Computed values

MoCp(CO)2(NO) adsorbed on Mo(321) precovered with 10.8 NH per nm² (simulation cell of 1.67 nm² in the surface plane) was studied in rev-vdW-DF2 (remark: the surface itself rearranges; an adsorbed state may be short-lived; it may split as it lands), where its nearest-neighbor distance from adsorbate Mo to surface Mo equals 3.16 Å, its shortest O-Mo distance (adsorbate O, surface Mo) equals 2.16 Å, its shortest N-Mo distance (adsorbate N, surface Mo) equals 2.05 Å, its largest Mo-C bond length inside the adsorbate equals 2.42 Å, its longest C-C bond length in the adsorbate equals 1.43 Å and its largest C-O bond length inside the adsorbate equals 1.22 Å.

Within rev-vdW-DF2, MoO2Br2 on the Si-terminated tetragonal MoSi2(112) surface at an initial Mo coverage of 19.4 atoms/nm² (simulation cell of 1.24 nm² in the surface plane) (remark: the surface itself rearranges; an adsorbed state may be short-lived; it may split as it lands) is found to have a nearest-neighbor distance from adsorbate Mo to surface Mo of 2.66 Å, a shortest Br-Mo distance (adsorbate Br, surface Mo) of 2.52 Å, a shortest O-Mo distance (adsorbate O, surface Mo) of 2.03 Å, a largest Mo-Br bond length inside the adsorbate of 3.03 Å and a largest Mo-O bond length inside the adsorbate of 2.10 Å.